Simulation summary

When Ge$_4$MoTi$_6$W (C2/m, #12) is calculated with HSE12s, the density of states within about 0.4 eV of the Fermi level is 0.572 states/eV per atom. When Cr$_3$IrN (Pm-3m, #221) is calculated with PBEsol+SOC, the density of states within about 0.4 eV of the Fermi level is 1.190 states/eV per atom. In the lab, MnNi3 (Cu3Au type, ordered, Pm-3m) shows an ordered moment of 3.18 μB (for Mn, 298 K, neutron diffraction). When MnNi$_3$ (R-3m, #166) is calculated with HSE12, the density of states within about 0.4 eV of the Fermi level is 0.348 states/eV per atom, the spin polarisation near the Fermi level is -45.61 % and the largest spin moment on one atom is 4.013 μB. When GeLiNi$_2$ (Immm, #71) is calculated with DFT (r2SCAN), the density of states within about 0.4 eV of the Fermi level is 0.576 states/eV per atom and the highest zone-centre vibration of the computed cell is 468.3 cm⁻¹. We ran DFT (r2SCAN) on LiPd$_6$Pt$_4$Zn (I4/mmm, #139) and found that its density of states within about 0.4 eV of the Fermi level is 1.075 states/eV per atom. When C$_6$MoTa$_4$V (P-3m1, #164) is calculated with hybrid DFT (HSE06), the density of states within about 0.4 eV of the Fermi level is 0.336 states/eV per atom. We ran mBEEF on BiHg$_4$Sb$_7$ (P3m1, #156) and found that its density of states within about 0.4 eV of the Fermi level is 0.330 states/eV per atom and its energy of mixing from HgSb2 and HgBi2 in the P-3m1 structure is 1.588 meV/atom. We ran r²SCAN+SOC on BeAg2GeTe4 (I-42m) and found that its density of states within about 0.4 eV of the Fermi level is 0.238 states/eV per atom.